First-principles data

Crystal  Symmetry  System  Method  Result
2H delafossite CuInO2  -  -  MACE-MPA-0 (machine-learned potential)  polycrystalline shear modulus in the Voigt-Reuss-Hill approximation 32.05 GPa; aggregate Young's modulus Y (VRH) 87.56 GPa; elastic tensor component C11 146.4 GPa; elastic tensor component C12 64.35 GPa; elastic tensor component C13 83.58 GPa; elastic tensor component C33 278.1 GPa
MgZnSe2  R-3m  -  PET-MAD-S 1.6 (machine-learned potential)  polycrystalline shear modulus in the Voigt-Reuss-Hill approximation 31.67 GPa; aggregate Young's modulus Y (VRH) 82.77 GPa; elastic tensor component C11 121.0 GPa; elastic tensor component C12 51.83 GPa; elastic tensor component C13 41.70 GPa; elastic tensor component C33 130.0 GPa
PbSnO3  Cmcm  on the lattice of PbGeO3  PBE+D3(BJ)  polycrystalline shear modulus in the Voigt-Reuss-Hill approximation 70.17 GPa; aggregate Young's modulus Y (VRH) 189.8 GPa; ν (Hill average) 0.352; longitudinal sound speed in the polycrystalline material 5.544 km/s; S-wave velocity of the polycrystalline material 2.648 km/s
LiAgNiTe2  C2/m  -  PET-OMat-S (machine-learned potential)  polycrystalline shear modulus in the Voigt-Reuss-Hill approximation 11.09 GPa; aggregate Young's modulus Y (VRH) 30.44 GPa
Ta4WC5  C2/m  -  PET-OMAD-S (machine-learned potential)  polycrystalline shear modulus in the Voigt-Reuss-Hill approximation 150.4 GPa; aggregate Young's modulus Y (VRH) 388.9 GPa
HfTi3C3N  R3m  -  PET-OMat-S (machine-learned potential)  polycrystalline shear modulus in the Voigt-Reuss-Hill approximation 168.7 GPa; aggregate Young's modulus Y (VRH) 412.5 GPa; elastic tensor component C11 468.6 GPa; elastic tensor component C12 138.0 GPa; elastic tensor component C13 138.6 GPa; elastic tensor component C33 462.8 GPa
ZnSnO3  R32  -  MACE-MPA-0 (machine-learned potential)  polycrystalline shear modulus in the Voigt-Reuss-Hill approximation 49.76 GPa; aggregate Young's modulus Y (VRH) 135.0 GPa; elastic tensor component C11 246.5 GPa; elastic tensor component C12 141.7 GPa; elastic tensor component C13 101.0 GPa; elastic tensor component C33 238.2 GPa
GdYP2  R-3m  -  PET-OMat-S (machine-learned potential)  polycrystalline shear modulus in the Voigt-Reuss-Hill approximation 51.20 GPa; aggregate Young's modulus Y (VRH) 126.4 GPa; elastic tensor component C11 143.7 GPa; elastic tensor component C12 40.58 GPa; elastic tensor component C13 53.61 GPa; elastic tensor component C33 130.4 GPa